{"formula": "TmCd3", "sg": "#221", "xc": "r2SCAN", "net magnetic moment μ [μB/atom]": 0.34}
{"formula": "C16H11N3", "sg": "#2", "case": "at 3 gigapascals", "xc": "r²SCAN+D3(BJ)", "directional harmonic mean hole mass ⟨1/m_h*⟩⁻¹ [m_e]": 1.612}
{"formula": "ordered Sc2Si0.5Ge0.5O5", "sg": "#119", "case": "under +1.5% shear between [110] and [001]", "xc": "rigid-ion Morse (force field)", "strain energy per atom [meV/atom]": 0.865, "stress in shear [GPa]": 1.448}
{"formula": "Fe5Co2Ni", "sg": "#139", "xc": "BEEF-vdW", "net magnetic moment μ [μB/atom]": 2.18}
{"formula": "AgNi8CuSn2", "sg": "#156", "xc": "r2SCAN", "density of states within about 0.4 eV of the Fermi energy [states/eV per atom]": 1.035}
{"formula": "SrRu2Se6", "sg": "#162", "xc": "LAK", "density of states within about 0.2 eV of the Fermi energy [states/eV per atom]": 0.252}
{"formula": "Fe10CoPd", "sg": "#12", "case": "+2% uniaxial strain parallel to [010]", "xc": "r²SCAN+rVV10", "density of states within about 0.4 eV of the Fermi energy [states/eV per atom]": 0.542, "spin polarization P close to the Fermi level [%]": -52.82, "highest spin moment of any atom [μB]": 3.030}
{"formula": "Sc2Hf5ZrN8", "sg": "I4/mmm", "case": "at 6 GPa", "xc": "LDA", "density of states within about 0.4 eV of the Fermi energy [states/eV per atom]": 0.282}
{"formula": "Ca5Ga4Pb", "sg": "#123", "xc": "r2SCAN", "cell volume per atom [Å^3/atom]": 25.4}
{"formula": "Mn2AlZn", "sg": "#123", "xc": "r2SCAN", "density of states within about 0.2 eV of the Fermi energy [states/eV per atom]": 0.567, "average band velocity magnitude at E_F [10⁵ m/s]": 4.381, "spin polarization P close to the Fermi level [%]": -8.32, "highest spin moment of any atom [μB]": 3.003}
{"formula": "C16H6Cl2N4", "sg": "#14", "case": "at 3 gigapascals", "xc": "DSH", "calculated energy band gap [eV]": 2.76}
{"formula": "MnAl6", "sg": "Cmcm", "case": "-1.5% uniaxial strain along [001]", "xc": "r²SCAN+rVV10", "cell volume per atom [Å^3/atom]": 14.8}